GFN1-xTB (tight binding) gives Ge6Si5Sn (C2) (+3% axial strain in the [010] direction) (remark: doubtful) an electron effective mass of 0.23 m_e.
PBEsol gives AlB3P4 (Cm) an electron effective mass of 0.37 m_e.
r2SCAN predicts that MgO3Zn2 (P3m1) (P = 4 GPa) has an electron effective mass of 0.25 m_e.
PBE gives Ga2Al2GeO8 (C2/m) an electron effective mass of 0.32 m_e.
r2SCAN gives Cd3Hg3Be5ZnS12 (P31m) (-4.5% biaxial strain in the (0001) plane) an electron effective mass of 0.18 m_e.
PBE predicts that Al2Ge3Li2O12Si (P1) has an electron effective mass of 0.44 m_e.
PBE gives BiHf2KO6 (Pmm2) (+3% axial strain in the [010] direction) (remark: doubtful) an electron effective mass of 1.25 m_e.
PBE gives CrLi6O8Si (Pm) (remark: doubtful) an electron effective mass of 8.18 m_e.
r²SCAN+D3(BJ) predicts that N2SiZn (P3m1) has an electron effective mass of 0.27 m_e.
PBE predicts that HfSe4Ti (P21/m) has an electron effective mass of 0.39 m_e.
AM05 predicts that LiNaO6Ta2 (R3) (biaxially strained by -2% in the (10-10) plane) (remark: doubtful) has an electron effective mass of 0.75 m_e.
r2SCAN predicts that Ga2In3N6Sc (C2/m) has an electron effective mass of 0.16 m_e.
PW91 predicts that CuAu-ordered Ga2AsP (P-4m2) (-3% biaxial strain in the (001) plane) has an electron effective mass of 0.06 m_e.
LDA gives I3PbTl (Cmcm) an electron effective mass of 0.35 m_e.
PBE predicts that HfO8Ti3 (C2/m) (-0.75% axial strain in the [001] direction) (remark: doubtful) has an electron effective mass of 0.96 m_e.
PBEsol predicts that SnWS5 (C2) (+4.5% shear strain between [010] and [100]) (remark: doubtful: the cells may differ in a second way, such as a distortion that only some of them made, so their differences needn't come from the stated change) has an electron effective mass of 0.65 m_e.
optB88-vdW predicts that H4O3Sr (Pmc21) (biaxially strained by +1.6% in the (100) plane) has an electron effective mass of 0.49 m_e.
PBEsol gives AlGaN2 (Pmc21) an electron effective mass of 0.25 m_e.
GLLB-SC gives SnGeSb4Se8 (P1) an electron effective mass of 0.21 m_e.
GLLB-SC predicts that BrCsGeI2 (Pmmm) (+1% axial strain in the [100] direction) has an electron effective mass of 0.25 m_e.
RPBE predicts that AlAs2Ga2P (Imm2) (+1% biaxial (001) strain at constant perpendicular cell length) has an electron effective mass of 0.06 m_e.
PBEsol gives Ag2GaAlO4 (C2/m) (at 5 GPa) an electron effective mass of 0.26 m_e.
r²SCAN+D3(BJ)-ATM gives GaN (biaxially strained by -0.75% in the (0001) plane) an electron effective mass of 0.19 m_e. Measurements on unstrained GaN (wurtzite, P63mc) find an electron mass of 0.2 m_e (300 K).
PBE gives Mg2O3Zn (P-6m2) (biaxially strained by -0.5% in the (0001) plane) an electron effective mass of 0.29 m_e.